According to r2SCAN, a V_O–H complex near the a-Al₂O₃/β-Ga₂O₃(2̄01) interface (6.0 Å on the β-Ga₂O₃ side of interface 1) (remark: one site in one model; the passivant doesn't stay bonded at the defect; its depth differs with its charge; the same calculation in HSE06 missed its lab check) has a (+3/+1) charge transition level above the VBM of β-Ga₂O₃ of 1.57 eV.

According to HISS, interstitial H near the interface of amorphous SiO2 on β-Ga2O3(010) (1.6 Å into the amorphous SiO2 from interface 2, bonded to 1 O at charge +1, bonded to 1 Ga at charge -1) (remark: one site in one model; a metastable level in HSE06; includes a wider rearrangement of the stack; the H stays a proton, with its electrons on the stack's own atoms; its depth differs with its charge; the same calculation in HSE06 missed its lab check) has a (0/-1) charge transition level above the VBM of β-Ga₂O₃ of 2.81 eV.